{"formula": "H at an interstitial site in low-density amorphous InGaZnO4, ρ = 4.75 g cm⁻³", "xc": "HSE06 (relaxed in HSE06)", "remark": "a learned potential made the glass; not checked against measurements; the RPA puts such levels lower in energy", "std. dev. over samples of the (+1/-1) CTL (lowest-energy site per charge state, hydride sites only at charge -1) [eV]": 0.14, "standard deviation over samples of the +1/-1 transition level, between each charge's most stable site [eV]": 0.13}